ScV4 (space group P4/nmm), (001) surface | DFT (PBE) | surface energy per unit area 0.93 J/m^2
BeIr2(110) slab (space group I4/mmm) | DFT (PBE) | work function φ 5.39 eV
CaB4O7(010) slab (space group Pmn2_1) | r2SCAN meta-GGA | surface energy per unit area 0.95 J/m^2
MgAs2O6 (space group P4_2/mnm) | r2SCAN meta-GGA | ρ 5.31 g/cm³ | energy above the convex hull of competing phases 114 meV/atom | cohesion energy 4.38 eV per atom